Within PBEsol on r2SCAN+rVV10 geometries, a freestanding (100)-oriented ZrO$_2$ thin film 6 cation layers thick, cut from the ferroelectric orthorhombic Pca2_1 phase (polar axis c, 1×2 cell, bare, doped with 1 Ti for Zr per 51 Å² cell, dopants in the second cation layer) (remark: not checked against measurements; the doped film is only metastable) is found to have a dissolution energy of rutile TiO$_2$ with displaced host cations forming monoclinic ZrO$_2$ of 0.050 eV per Ti and a ΔE$_{vac}$(doped) − ΔE$_{vac}$(undoped) with ΔE$_{vac}$ taken as dopant-side face minus far face of -0.02 eV.